Computed values

At the r²SCAN+D3(BJ) level, Se₄TaTe₂Zr₂ [C2/m] shows a bulk modulus of 30 GPa.